First-principles data

## clean ruthenium (0001) surface, HfCl4 adsorbed on a full inhibitor layer of 1-hexyne (bound by BuCCH → C6H9* + ½ H2; 6.3 per nm²), A = 1.57 nm² per cell
r²SCAN+rVV10 results
nearest-neighbor distance from the molecule's Hf to inhibitor H: 2.75 angstrom
precursor Hf height relative to the top of the undisturbed layer (highest heavy atom): 3.4 angstrom
net QTAIM (Bader) charge of the adsorbed species: 0.00 e

## amorphous indium zinc oxide with an atomic In:Zn ratio of 1:1, O atom (bonded to 2 In and 2 Zn; 3.09 Å from the defect) at an O vacancy (charge +2; the missing O was bonded to 3 In; nearest metals In at 1.9 Å, In at 2.1 Å, In at 2.6 Å, Zn at 2.9 Å and Zn at 3.3 Å)
DFT-r2SCAN results
remark: not checked against measurements; a learned potential made the glass; without the cell's charged background, about 0.2 eV higher per unit of positive charge; with the core hole its sign may differ
initial-state O 1s core-level shift (CLS) from the mean O binding energy in the defect-free film: 0.36 eV
O 1s binding energy shift in the initial-state approximation, relative to the same atom without the defect: 0.12 eV

## Ru segregated at the Σ5 (310)[001] symmetric tilt grain boundary in bcc Mo, most stable site, solute coverage of 1 atom per 0.78 nm²
DFT-r2SCAN results
distance from the Ru solute to the nearest Mo atom: 2.50 angstrom
QTAIM charge of the Ru solute: -0.82 e
atomic volume of the Ru solute (Voronoi): 16.1 Å³

## gaseous MoO(OH)F3
ωB97X-D3(BJ) results
total dipole moment: 2.79 D

## amorphous HfO2 with 6.7 OH/nm², MoOF4 adsorbed, A = 1.19 nm² per cell
transition-state theory on optB88-vdW//r²SCAN+rVV10 results
remark: not checked against measurements; includes a rearrangement of the surface; one patch of a glass that a learned potential made; the adsorbed molecule has a nearly broken bond
activation energy for molecular desorption from the Arrhenius equation at 250 °C: 2.12 eV
log10 of the rate constant for non-dissociative desorption in s⁻¹ at 150 °C: -7.3
log10 of the rate constant for non-dissociative desorption in s⁻¹ at 250 °C: -2.5
log10 of the rate constant for non-dissociative desorption in s⁻¹ at 350 °C: 0.8
log10 of the rate constant for non-dissociative desorption in s⁻¹ at 450 °C: 3.1

## underdense amorphous InGaZnO4 of density 4.75 g/cm³, In atom (bonded to 5 O; 2.29 Å from the defect) at an O vacancy (charge +2; the missing O was bonded to 1 In, 1 Ga and 1 Zn; nearest metals Zn at 1.7 Å, In at 2.3 Å, Ga at 2.3 Å, Ga at 3.3 Å and Zn at 3.5 Å)
DFT-r2SCAN results
remark: not checked against measurements; a learned potential made the glass; without the cell's charged background, about 0.2 eV higher per unit of positive charge; with the core hole its sign may differ
initial-state In 1s core-level shift (CLS) from the mean In binding energy in the defect-free film: 0.80 eV
In 1s binding energy shift in the initial-state approximation, relative to the same atom without the defect: 0.27 eV

## HfZrO4 [Pc], vacancy of O next to interstitial H, polar orthorhombic phase, Hf and Zr in alternate (001) planes, charge -2, spin 1/2, on the O site with 1 Hf and 2 Zr at a mean 2.11 Å, about C1 symmetry, nucleus: Zr with 1 H at 1.99 Å and 6 O at 2.12 to 2.48 Å, with the most spin
DFT-HSE06 results
remark: not checked against measurements
⁹¹Zr quadrupole coupling constant C_Q: 21.7 MHz
asymmetry parameter of the electric-field-gradient (EFG) tensor: 0.66

## H2S on the OH/H-terminated Si0.5Ge0.5(100) surface (OH on each dimer's Si, H on its Ge, on alternate sides of the row), adsorbed without dissociation, 0.82/nm²
RPBE-D3//r²SCAN+rVV10 results
remark: not checked against measurements; one random arrangement of the alloy
adsorption energy E_ads (negative = exothermic): -0.41 eV

## α-gallium nitride, V_{Ga}–F_{i} center, most stable configuration of each charge state
DD-r²SCAN results
remark: not checked against measurements
algebraically smallest eigenvalue of P_ij, the elastic dipole tensor, in the -1 charge state with E_F at the valence-band edge (positive if the crystal expands): 6.2 eV
P_2 (principal elastic dipole components ordered P_1 ≤ P_2 ≤ P_3, positive = expansive), q = -1, E_F = E_VBM: 9.3 eV
maximum eigenvalue of the elastic dipole tensor P_ij for q = -1 and E_F = E_VBM (positive = expansive): 13.1 eV

## clean tungsten (110) surface, HfCl4 adsorbed on a full inhibitor layer of methanethiol (bound by MeSH → CH3S* + ½ H2; 8.1 per nm²), lateral cell area 1.48 nm², under 10 Pa of gas
transition-state theory on rev-vdW-DF2//r²SCAN+rVV10 results
remark: not checked against measurements; with estimated vibrations
log10(θ) at adsorption-desorption equilibrium for the intact molecule, 250 °C, reactions ignored: -9.7

## GePdZr [Pnma], r2SCAN-relaxed structure, b < a < c
r²SCAN + spin-orbit coupling results
remark: its Fermi surface is small, so slight doping could change this greatly
ρλ along the a axis at constant λ: 225 ×10⁻¹⁶ Ω m²
ρ₀λ product along b (constant mean free path approximation): 133 ×10⁻¹⁶ Ω m²
ρ₀λ product along c (constant mean free path approximation): 244 ×10⁻¹⁶ Ω m²
ρ·λ (constant-MFP model, with ρ taken as 3/Tr σ): 187 ×10⁻¹⁶ Ω m²

## gaseous Zr(NCO)(OMe)3, name: (isocyanato)trimethoxozirconium
B2GP-PLYP-D3(BJ)//ωB97X-D3(BJ) results
remark: not checked against measurements
vertical ionisation energy (VIE): 10.18 eV
adiabatic ionization potential: 9.50 eV
adiabatic electron affinity E_ea: -0.04 eV
vertical detachment energy of the anion: 1.37 eV

## gaseous WF6(NMe3)
PBE0-D3(BJ) results
shortest W-F distance, centre to ligand: 1.850 angstrom
longest W-F bond length, centre to ligand: 1.860 angstrom
W-N bond length (central atom to ligand): 2.449 angstrom
IAO net atomic charge on the central tungsten atom: 2.42 e
net atomic charge of the central tungsten atom by Bader partitioning: 3.47 e

## SiH2SiH2 adsorbed on Ru/Si-terminated CsCl-type RuSi(110)
rev-vdW-DF2 results
remark: a bond is so stretched that an adsorbate may be little more than its pieces
adsorbate net charge from Bader charge analysis: 0.54 e
work function shift on adsorption at 1 adsorbate per 0.97 nm²: 0.12 eV
highest harmonic vibrational frequency of the adsorbate: 2097 cm⁻¹

## the gas-phase dissociation C2H3Cl → CHClCH + H, parent molecule: chloroethylene
CCSD(T)//ωB97X-D3(BJ) results
remark: not checked against measurements
bond dissociation energy (BDE) at 0 K: 4.77 eV

## Ge–H bond-breaking reaction between H3PO4 and the GeH(GeH3)2–H cluster model of Ge in water, 3 additional explicit water molecules, 1 M etchant, direct pathway without adduct formation
LC-ωPBE-D3(BJ)/SMD//B3LYP-D4 results
remark: this method missed its lab check
G_rel of the reactant complex (RC) at 25 °C, with the infinitely separated reactants set to zero: 28.6 kJ mol⁻¹
transition-state Gibbs energy with respect to the separated reactants at 25 °C (Ge-O bond forming, Ge-H bond breaking, 3 hydrogen transfers): 150.5 kJ mol⁻¹
Gibbs free energy change from the separated reactants to the product complex at 25 °C: 15.0 kJ mol⁻¹